Computed values

Th5Pb4 (space group P63/mcm), Cd(Pb) center (8-fold site), 1 in 16 | SCAN+rVV10 | average DOS within approximately ±0.4 eV of the Fermi level 0.799 states/eV per atom
HfCuAl2 (space group P4/mmm), V(Hf)^{0} center, 32-atom cell | SG4 | average DOS within approximately ±0.4 eV of the Fermi level 0.417 states/eV per atom